1. NbMo3S6Se2 (Pm), substitutional antimony impurity at the selenium site (next to 1 Mo and 2 Nb), substitution level 1/4: optB88-vdW density of states within about 0.4 eV of the Fermi level 0.255 states/eV per atom
2. K2BaTa3O9 (P-3m1), neutral barium self-interstitial, simulation box of 30 atoms: r2SCAN+SOC density of states within about 0.4 eV of the Fermi level 0.189 states/eV per atom